DFT results

When the elementary step MoO(OH)Br2(ads) + H(ads) → MoOBr2(ads) + H2O(ads) on tetragonal MoSi2(112) with Si termination is calculated with r²SCAN+rVV10//rev-vdW-DF2 (remark: the same calculation in rev-vdW-DF2 missed its lab check; the surface itself rearranges; only an estimate, as no saddle converged; further bonds break past the saddle), the activation energy relative to the separately adsorbed reactants is 1.00 eV.